Simulation summary

[DFT-r2SCAN] InGaZnO4 quenched into the amorphous state at 270 K ps⁻¹, Zn atom (bonded to 4 O; 3.28 Å from the defect) at an O vacancy (charge +2; the missing O was bonded to 3 In and 1 Zn; nearest metals In at 1.8 Å, Zn at 2.2 Å, In at 2.4 Å, In at 2.6 Å and Zn at 3.3 Å) (remark: such values missed their lab check; a learned potential made the glass; includes a lasting rearrangement of the glass): QCC C_Q for Zn-67 = 16.2 MHz, electric field gradient asymmetry parameter = 0.30